| formula | system | theory | remark | result |
|---|---|---|---|---|
| amorphous InGaZnO4 | In atom (neighbours O at 2.05, 2.06, 2.13 and 2.39 Å; H at 1.91 Å; nearest metal Zn at 3.17 Å; 1.86 Å from the defect) at an O vacancy holding one H (charge +1; as H on metal; the missing O was bonded to 3 In and 1 Ga; nearest metals In at 1.9 Å, In at 2.1 Å, Ga at 2.4 Å, In at 2.4 Å and Ga at 3.3 Å) | LAK on r2SCAN geometries | such values missed their lab check, which had only other elements; a learned potential made the glass; includes a lasting rearrangement of the glass | ¹¹⁵In NQCC (C_Q) 271 MHz; asymmetry parameter of the nuclear quadrupole interaction 0.77 |
| amorphous In-Zn-O with In:Zn = 1:3 | In atom (bonded to 6 O; 3.59 Å from the defect) at an O vacancy holding two H (charge +2; as one H on metal and a hydroxyl; the missing O was bonded to 2 In and 2 Zn; nearest metals Zn at 1.8 Å, Zn at 2.3 Å, In at 2.5 Å, In at 2.6 Å and Zn at 2.8 Å) | DFT-r2SCAN | such values missed their lab check, which had only other elements; a learned potential made the glass | ¹¹⁵In NQCC (C_Q) -312 MHz; asymmetry parameter of the nuclear quadrupole interaction 0.41 |
| non-crystalline In–Ga–Zn oxide with [In]:[Ga]:[Zn] = 4:1:1 | In atom (bonded to 5 O at 2.00 to 2.25 Å), defect-free, quenched sample 3 | DFT-r2SCAN | such values missed their lab check, which had only other elements; a learned potential made the glass; the sign means little, as η is near 1 | ¹¹⁵In NQCC (C_Q) -159 MHz; asymmetry parameter of the nuclear quadrupole interaction 0.92 |
| amorphous In-Ga-Zn oxide (In:Ga:Zn = 2:1:1) | In atom (neighbours O at 2.05, 2.07, 2.07 and 2.10 Å; nearest metal Ga at 2.98 Å; 2.12 Å from the defect) at an O vacancy (charge +2; the missing O was bonded to 4 In; nearest metals In at 2.1 Å, In at 2.2 Å, In at 2.6 Å, In at 2.9 Å and In at 3.5 Å) | DFT-r2SCAN | such values missed their lab check, which had only other elements; a learned potential made the glass | ¹¹⁵In NQCC (C_Q) 251 MHz; asymmetry parameter of the nuclear quadrupole interaction 0.37 |
| non-crystalline In–Ga–Zn oxide with [In]:[Ga]:[Zn] = 5:1:3 | In atom (bonded to 6 O at 2.12 to 2.41 Å), defect-free, quenched sample 3 | r2SCAN with semicore states | such values missed their lab check, which had only other elements; a learned potential made the glass | ¹¹⁵In NQCC (C_Q) 171 MHz |
| non-crystalline In–Ga–Zn oxide with [In]:[Ga]:[Zn] = 3:2:1 | In atom (bonded to 6 O; 3.07 Å from the defect) at an O vacancy holding two H (charge +2; as one H on metal and a hydroxyl; the missing O was bonded to 2 In, 1 Ga and 1 Zn; nearest metals Ga at 1.9 Å, Zn at 2.4 Å, In at 2.7 Å, In at 3.0 Å and In at 3.7 Å) | HSE06 on r2SCAN geometries | such values missed their lab check, which had only other elements; a learned potential made the glass; the sign means little, as η is near 1 | ¹¹⁵In NQCC (C_Q) 309 MHz |
| non-crystalline In–Ga–Zn oxide with [In]:[Ga]:[Zn] = 10:1:1 | In atom (bonded to 6 O; 2.84 Å from the defect) at interstitial H (charge -1; as a hydroxyl; nearest metals In at 2.6 Å, Ga at 2.7 Å, In at 2.7 Å, In at 2.7 Å and In at 2.8 Å) | DFT-r2SCAN | such values missed their lab check, which had only other elements; a learned potential made the glass; it may ionize in a larger cell; metals trap two of the electrons, and in HSE06 such forms are almost never as stable as charge +1 | ¹¹⁵In NQCC (C_Q) 228 MHz; asymmetry parameter of the nuclear quadrupole interaction 0.74 |
| amorphous In2O3 | In atom (neighbours O at 2.08, 2.16, 2.17, 2.21 and 2.26 Å; H at 1.98 Å; nearest metal In at 3.30 Å; 1.98 Å from the defect) at an O vacancy holding one H (charge +1; as H on metal; the missing O was bonded to 3 In; nearest metals In at 2.0 Å, In at 2.2 Å, In at 2.5 Å, In at 3.2 Å and In at 3.7 Å) | HSE06 on r2SCAN geometries | such values missed their lab check, which had only other elements; a learned potential made the glass | ¹¹⁵In NQCC (C_Q) 170 MHz; asymmetry parameter of the nuclear quadrupole interaction 0.60 |
| non-crystalline In–Ga–Zn oxide with [In]:[Ga]:[Zn] = 4:2:3 | In atom (bonded to 5 O; 3.70 Å from the defect) at interstitial H (charge +1; as a hydroxyl; nearest metals Zn at 2.3 Å, Zn at 2.6 Å, Zn at 2.7 Å, In at 2.8 Å and In at 2.8 Å) | HSE06 on r2SCAN geometries | such values missed their lab check, which had only other elements; a learned potential made the glass | ¹¹⁵In NQCC (C_Q) 132 MHz |
| amorphous In-Ga-O with In:Ga = 2:1 | In atom (bonded to 6 O at 2.11 to 2.34 Å), defect-free, quenched sample 1 | r2SCAN with semicore states | such values missed their lab check, which had only other elements; a learned potential made the glass | ¹¹⁵In NQCC (C_Q) -98 MHz |